Simulation summary

MgB(11-20) surface (R-3m), d_slab = 6.2 Å; HISS (remark: doubtful); electronic density of states near the Fermi level (within about 0.2 eV) 0.235 states/eV per atom
GaB2 (P6/mmm); PBEsol; volume per atom 9.3 Å^3/atom
La3Cu (Pnma); r2SCAN; a-axis lattice constant 7.151 Å; lattice constant b 10.47 Å; lattice parameter c 6.729 Å
CuInW2O8 (P2); HLE17; theoretical widest band gap in the vicinity of the Fermi level 0.852 eV; theoretical energy gap between occupied and unoccupied states 0.852 eV
RhAl3 (P63/mmc), (0001) surface, 7.7 Å film; PBEsol+DMFT; theoretical E_g 0.00 eV
GaAl3As3Sb(11-20) surface (P3m1), d_slab = 8.2 Å; r2SCAN; surface energy γ 0.61 J/m2
VGa3 (I4/mmm), (100) surface, 5.5 Å film; WC (remark: doubtful: the cell may not be fully relaxed); electron work function 4.49 eV
Fe3Sn (Fm-3m), substitutional Zn on the Fe site (Zn_Fe) (next to 4 Fe and 4 Sn), doped with 8.33% zinc; PBEsol; a-axis lattice constant 5.969 Å; mean dopant-site bond length (CN = 8) 2.627 Å; relative variation of the volume per atom 2.082 %
La2PtGa(010) surface (P2_1/m), d_slab = 10.8 Å; PET-MAD-S 1.6 (machine-learned potential); surface energy γ 0.98 J/m2
BaCu2Sb2Se6(010) surface (P-1), d_slab = 13.6 Å; HISS; IP 6.13 eV
Na19Li12Mg (Fm-3m); LDA; electronic density of states near the Fermi level (within about 0.4 eV) 0.499 states/eV per atom
RbCdZrF7 (Cmcm), K substituting for Rb, 1 in 4; r2SCAN; theoretical widest band gap in the vicinity of the Fermi level 6.143 eV; theoretical energy gap between occupied and unoccupied states 6.143 eV
InB5P3As3 (Cm), neutral In-on-As antisite (next to 2 B), 36-atom cell, from the pure elements; LDA (remark: doubtful: it includes the strain energy of another functional's geometry); formation enthalpy 0.73 eV
Na4Al3GaP4H4 (Cm); r2SCAN; volume per atom 17.2 Å^3/atom
CsZnCdBO3Cl2 (R3); r2SCAN; formation energy per atom -1.97 eV per atom
HfNb2Ti3C6 (C2/m), Si substituting for C (site 2 of 2), 1 in 18; r2SCAN+SOC (remark: doubtful: it includes the strain energy of another functional's geometry); substitutional energy 3.36 eV
K2BiSbS2Se2 (Cm); PBEsol; ρ_calc 4.742 g/cm^3; ⟨d_NN⟩ 2.868 Å; a-axis lattice constant 14.32 Å; lattice constant b 8.250 Å; lattice parameter c 8.873 Å; conventional-cell β 122.5 °
CaCu2Si(11-20) surface (R-3m), d_slab = 6.1 Å; PBEsol; electron work function 4.18 eV
IrAl3(0001) surface (P6_3/mmc), d_slab = 7.7 Å; HSE06; theoretical E_g 0.00 eV
HgSbTeI(010) surface (Cm), d_slab = 10.6 Å; r2SCAN; theoretical lowest direct bandgap 0.974 eV
SrPt2Zn3 (P6/mmm), substitutional Zr on the Sr site (Zr_Sr), 1-in-6 replacement; PBEsol; electronic density of states near the Fermi level (within about 0.4 eV) 0.397 states/eV per atom
WTi7Si5Ge3 (Pm), neutral Ge vacancy (V_Ge) (next to 2 Ge, 2 Si, 7 Ti and 1 W), simulation box of 32 atoms; r2SCAN; electronic density of states near the Fermi level (within about 0.4 eV) 0.650 states/eV per atom
GaAl2BP4 (P3m1); HSE06; formation energy per atom -0.39 eV per atom
Fe6ZrGe4 (R-3m); r2SCAN+rVV10 (remark: not the ground state); theoretical E_g 0.00 eV